CsCaLaI6 in P312; LDA (remark: doubtful: it relaxed to a cell whose proportions differ from the given one's by over 8%); elastic Debye temperature 83.94 K
ordered Ga0.75Al0.25As0.25P0.75 in Pm; HISS; volume 20.7 Å³ per atom
Ga4AlN4As in I-4m2; SevenNet-0 (machine-learned potential) (remark: doubtful: it relaxed to a cell whose proportions differ from the given one's by over 8%; without LO-TO splitting); top optical phonon 627 cm⁻¹
Si3Ge3N8 in R-3m; MACE-MPA-0 (machine-learned potential); shear modulus (Hill average) 205.7 GPa; Young's modulus (Hill average) 483.0 GPa; elastic constant C11 571.1 GPa; elastic constant C12 118.5 GPa; elastic constant C13 67.39 GPa; elastic constant C33 574.8 GPa
wurtzite MgSe in P63mc, -1% biaxial strain in the (0001) plane; HSE06; calculated band gap 3.72 eV [experiment: unstrained MgSe (zinc blende, F-43m): band gap = 4.05 eV (300 K)]
ordered Mg0.5Zn0.5PbSe2 in P-42m; EV93; calculated band gap 0.83 eV
Hf2CrN3 in Immm, +1.5% biaxial strain in the (001) plane; PBEsol; density of states within about 0.2 eV of the Fermi level 0.297 states/eV per atom; spin polarisation near the Fermi level -25.90 %; largest spin moment on one atom 2.200 μB; energy relative to the unstrained cell 7.090 meV/atom; mean in-plane stress, positive in tension 7.074 GPa
quaternary Heusler MnCoNiSn, -0.5% isotropic strain within the (001) plane; PBEsol; lowest optical phonon at the zone centre (negative if imaginary) 177.4 cm⁻¹
CoB in Pnma, -1.6% isotropic strain within the (001) plane; HISS (remark: without LO-TO splitting); top optical phonon 783 cm⁻¹
Ca3STe2 in P-3m1; PET-OMAD-S (machine-learned potential); volume 27.9 Å³ per atom
TiClI3 in P63mc, 6 GPa; r²SCAN+D3(BJ) (remark: without LO-TO splitting); top optical phonon 475 cm⁻¹
Sc6Ga2O in Fm-3m; r2SCAN; longitudinal speed of sound in a polycrystal 5.833 km/s; transverse speed of sound in a polycrystal 3.203 km/s; elastic Debye temperature 400.9 K
NbRh in P4/mmm, under biaxial strain of +1.6% in the (100) plane, other dimensions fixed; r2SCAN; lowest optical phonon at the zone centre (negative if imaginary) 140.1 cm⁻¹
ordered Hf0.5Ti0.5NiGe2 in P4mm, 10 GPa; PBEsol+DMFT; largest lasting moment of a d shell in the paramagnet 0.137 μB; largest instantaneous moment of a d shell 1.626 μB; mass enhancement of the quasiparticles 1.212
PtCoO2 in R-3m, at 5 GPa; r2SCAN; density of states within about 0.2 eV of the Fermi level 0.126 states/eV per atom
YZr2Al in P4/mmm; PBEsol; energy of formation -0.20 eV per atom
SrZnTeO5 in C2/c; r2SCAN; volume 13.6 Å³ per atom
CaScSe2 in R-3m; SevenNet-l3i5 (machine-learned potential); shear modulus (Hill average) 30.24 GPa; Young's modulus (Hill average) 78.54 GPa; elastic constant C11 100.3 GPa; elastic constant C12 39.98 GPa; elastic constant C13 51.69 GPa; elastic constant C33 99.12 GPa
ordered Mg0.25Hg0.5Zn0.25Te in R3m; PET-OMAD-S (machine-learned potential); lowest optical phonon at the zone centre (negative if imaginary) 13.65 cm⁻¹
ZrS2 in Fd-3m; PBEsol; volume 22.7 Å³ per atom
Pb3Zn2S5 in R3m; rVV10; energy of formation -0.70 eV per atom
TiS in P-62m; r2SCAN; density of states within about 0.2 eV of the Fermi level 0.586 states/eV per atom
Sr3Ca5N4F4 in Cm; HSE06; transverse speed of sound in a polycrystal 3.170 km/s; elastic Debye temperature 407.5 K
BeRu3Ti4 in Im-3m; LDA; density of states within about 0.4 eV of the Fermi level 0.393 states/eV per atom